[rev-vdW-DF2] reaction TaF5* → TaF4* + F* on Al-terminated Al3Ta(110) precovered with 2.9 C2H5 per nm², A = 1.4 nm²: tantalum-fluorine distance in the activated complex (bond being broken) = 2.42 Å, magnitude of the imaginary vibrational wavenumber at the saddle point, slab kept rigid = 65 cm⁻¹, net Bader charge of the adsorbate at the transition state = -2.32 e, zero-point energy contribution to the forward activation barrier = -0.02 eV